DFT results

crystal  space group  expt.  method  result
ZrTaIr6  Fm-3m  -  r2SCAN meta-GGA  density 19.58 g/cm³; energy above competing phases -9 meV/atom; cohesive energy 7.83 eV/atom; states at Fermi level 0.47 per eV per atom
TiRuO₄  No. 14  -  r²SCAN+U  density 5.59 g/cm³
CoAl₃O₆  No. 146  -  r²SCAN+U  density 4.60 g/cm³; energy above competing phases 22 meV/atom
NaFe₄S₄  No. 8  -  r²SCAN+rVV10  density 3.55 g/cm³; energy above competing phases 49 meV/atom; cohesive energy 4.29 eV/atom
LuBiO₄  No. 15  -  DFT (PBE)  density 9.41 g/cm³; energy above competing phases 23 meV/atom; cohesive energy 5.15 eV/atom
NaTa₂Se₆  No. 12  -  r2SCAN meta-GGA  density 6.32 g/cm³; cohesive energy 4.44 eV/atom; states at Fermi level 0.17 per eV per atom
S₃O₅F₆  No. 1  -  r²SCAN+D4  density 2.36 g/cm³; energy above competing phases 70 meV/atom
Pb(OH)₂  No. 4  Pb(OH)2 (phase not stated): density = 5.69 g/cm³  r²SCAN+rVV10  density 6.78 g/cm³; cohesive energy 3.81 eV/atom